First-principles data

## SnTiGe2Te2 (P4mm)
DFT (PBEsol) results
density of states within about 0.2 eV of the Fermi level: 0.430 states/eV per atom
shear modulus (Hill average): 30.34 GPa
Young's modulus (Hill average): 79.96 GPa
elastic constant C11: 120.0 GPa
elastic constant C12: 52.98 GPa
elastic constant C13: 52.01 GPa

## orthorhombic In1 Ni1 Sn1 (Ima2, no. 46)
DFT-LDA results
remark: doubtful
density of states within about 0.2 eV of the Fermi level: 0.498 states/eV per atom

## LiBeP (P63/mmc)
r2SCAN meta-GGA results
density of states within about 0.2 eV of the Fermi level: 0.046 states/eV per atom

## trigonal Al1 Eu1 Ge2 In1 (P3m1, no. 156)
rev-vdW-DF2+U results
remark: doubtful
density of states within about 0.2 eV of the Fermi level: 0.167 states/eV per atom

## hexagonal Ag1 Co1 Nb1 (P6₃/mmc, no. 194)
r²SCAN+SOC results
density of states within about 0.2 eV of the Fermi level: 0.944 states/eV per atom
largest spin moment on one atom: 1.708 μB
largest orbital moment on one atom, in size: 0.083 μB

## tetragonal Ge2 La1 Ni2 (I4/mmm, no. 139)
r2SCAN meta-GGA results
density of states within about 0.2 eV of the Fermi level: 0.786 states/eV per atom

## orthorhombic Cr5 Pt1 (Cmmm, no. 65)
MVS results
remark: doubtful
density of states within about 0.2 eV of the Fermi level: 0.457 states/eV per atom
spin polarisation near the Fermi level: 58.92 %
largest spin moment on one atom: 3.282 μB

## tetragonal Bi1 In1 O2 Sc1 (I4mm, no. 107), +1.2% biaxial strain in the (001) plane
DFT (PBEsol) results
density of states within about 0.2 eV of the Fermi level: 0.228 states/eV per atom
energy relative to the unstrained cell: 2.962 meV/atom
mean in-plane stress, positive in tension: 2.172 GPa